Calculated properties

compound, space group, case, functional, remark, result
orthorhombic ZrSi2, Cmcm, 0.2 at.% Zr-rich, RPBE + transition-state theory with r2SCAN vibrations, the same calculation in r2SCAN missed its lab check on diffusion in compounds; a lower path may exist, Arrhenius activation energy at 300 °C of the net-transport (not tracer) diffusivity of whole formula units (along c) 1.78 eV; log10 of the net-transport (not tracer) diffusivity of whole formula units in cm²/s at 100 °C (along c) -31.5; log10 of the net-transport (not tracer) diffusivity of whole formula units in cm²/s at 300 °C (along c) -23.2; log10 of the net-transport (not tracer) diffusivity of whole formula units in cm²/s at 400 °C (along c) -20.9
Si atom inserted into amorphous Ti47N33O20, -, "relaxed from the largest voids, site-averaged", RPBE on r2SCAN geometries, not checked against measurements; a learned potential made the glass, solution energy (against bulk Si) 1.34 eV
reaction of the Cl⁻ anion with Ga(OH)2(H2O)–OGa(OH)2(H2O) (model compound for Ga2O3) that cleaves the Ga–O linkage in water, -, "3 added explicit waters, c(etchant) = 1 mol/L, via initial addition of the new group to the metal", LC-ωPBE-D3(BJ)/SMD//B3LYP-D4, "this method missed its lab check; the change with temperature is unreliable; the metal has fewer neighbors than in many solids, so may react far more easily than its film; the metal may hold too few waters; ωB97M-V's barriers on metals are below measured ones; forms with a further bridge, which can be much lower, were left out", "log10 of the Eyring rate per bond in s⁻¹ (80 °C, 1 mol/L of etchant) 8.1"
cubic AlNi, Pm-3m, under [100] uniaxial tensile stress, r2SCAN, -, Young's modulus (at small strain) 117 GPa
"In-Ga-Zn oxide (amorphous, 2:2:1 metal atomic ratio)", -, "In atom (bonded to 5 O at 2.05 to 2.31 Å), undefected host, quenched structure no. 5", r2SCAN, "such values missed their lab check, which had only other elements; a learned potential made the glass", quadrupole coupling C_Q of ¹¹⁵In -333 MHz; field-gradient asymmetry η 0.21
"In-Ga-Zn oxide (amorphous, 3:1:1 metal atomic ratio)", -, "In atom (bonded to 5 O; to 6 O without the defect; 3.54 Å from the defect) at an O vacancy (charge +2; the missing O was bonded to 2 In, 1 Ga and 1 Zn; nearest metals Zn at 2.1 Å, In at 2.5 Å, In at 2.5 Å, Ga at 2.7 Å and In at 3.5 Å)", r2SCAN, "such values missed their lab check, which had only other elements; a learned potential made the glass; includes a lasting rearrangement of the glass", quadrupole coupling C_Q of ¹¹⁵In -169 MHz; field-gradient asymmetry η 0.36
rhombohedral GaInZnO4, R3m, Au(In), DD-RSH-CAM, "spin-orbit coupling matters here, and is left out; less sure for a partly filled d or f shell; the host's gap may be too wide", transition level above valence band (+2/+1) 2.11 eV; transition level below conduction band (+2/+1) 2.35 eV; transition level above valence band (+1/0) 2.37 eV; transition level below conduction band (+1/0) 2.10 eV; transition level above valence band (0/-1) 3.61 eV; transition level below conduction band (0/-1) 0.86 eV
monoclinic Bi2Pd2Sr, P21/m, "r²SCAN meta-GGA geometry, axes labelled c, a, b from longest to shortest", LAK + Boltzmann transport with a constant mean free path, "the same calculation in r2SCAN missed its lab check; without dispersion, so weakly bound layers or chains may lie too far apart; so anisotropic that a polycrystal's value can lie far from the mean", apparent carrier density from the size of the mean Hall coefficient at 295 K 3.60 ×10²² cm⁻³; Hall mobility at 295 K per nm of mean free path 0.885 cm²/(V s)
anatase TiO2, I41/amd, Sc(Ti), HSE06, less sure for a partly filled d or f shell; the host's gap is unsure; not checked against measurements, transition level above valence band (+3/+2) 0.89 eV; transition level below conduction band (+3/+2) 2.80 eV; transition level above valence band (+2/-1) 0.93 eV; transition level below conduction band (+2/-1) 2.75 eV
bare TiN(100), -, "reaction Ru(chd)(CO)3 → C9H7O3Ru* + H* (by C-H scission, on the surface's metal atoms; Ru(chd)(CO)3 = tricarbonyl(1,3-cyclohexadiene)ruthenium) at a full inhibitor layer of pyridine (bound by pyridine → C5H4N* + ½ H2; 4.5 per nm²), 1.78 nm² cell, gas at 10 Pa", transition-state theory on rev-vdW-DF2//r2SCAN+rVV10, "not checked against measurements; from a constrained structure, not a true saddle; its electronic state is in doubt; with estimated vibrations", log10 of the rate constant of the reaction from the adsorbed state in s⁻¹ (250 °C) -21.3
TaPtTe5, Cmcm, "r2SCAN structure, axes a < b < c", PBEsol, "without dispersion, so weakly bound layers or chains may lie too far apart", "product ρλ of resistivity and mean free path (constant mean free path, along a) 24.1 ×10⁻¹⁶ Ω m²; product ρλ of resistivity and mean free path (constant mean free path, along b) 404 ×10⁻¹⁶ Ω m²; product ρλ of resistivity and mean free path (constant mean free path, along c) 33.2 ×10⁻¹⁶ Ω m²; product ρλ of resistivity and mean free path (constant mean free path, from the conductivity's mean over directions) 40.5 ×10⁻¹⁶ Ω m²"
CH3OH adsorbed on the Ir (211) facet, -, -, optB88-vdW//rev-vdW-DF2, the same calculation in rev-vdW-DF2 missed its lab check on binding energies, harmonic free energy of adsorption at 10 Pa (200 °C) 0.26 eV; harmonic free energy of adsorption at 10 Pa (300 °C) 0.49 eV; harmonic free energy of adsorption at 10 Pa (400 °C) 0.72 eV
fluorite-type Sn2Pt, -, r2SCAN-optimized geometry, r2SCAN, -, ballistic conductance per area (across the (001) plane) 0.476 ×10¹⁵ S/m²; ballistic conductance per area (across the (110) plane) 0.507 ×10¹⁵ S/m²; ballistic conductance per area (across the (111) plane) 0.538 ×10¹⁵ S/m²
inverse spinel SnZn2O4, P4122, "Cl(O), site 8d, coordination Zn ×3, Sn ×1, d_avg = 2.04 Å", r2SCAN, -, Bader charge of the Cl atom (defect charge +1) -0.63 e
"one K atom on free-standing monolayer 1T-TiS2 with two S vacancies, one in each face and as close as they can be", -, where it lands, r2SCAN+rVV10, the spin state depends on the k-mesh, Hirshfeld moment of K 0.01 μB; net spin moment 4.99 μB
"In-Ga-Zn oxide (amorphous, 2:3:1 metal atomic ratio)", -, "In atom (bonded to 6 O; 2.73 Å from the defect) at interstitial H (charge +1; as a hydroxyl; nearest metals Ga at 2.4 Å, Ga at 2.7 Å, In at 2.7 Å, Zn at 2.8 Å and Ga at 2.9 Å)", HSE06 on r2SCAN geometries, "such values missed their lab check, which had only other elements; a learned potential made the glass", quadrupole coupling C_Q of ¹¹⁵In 159 MHz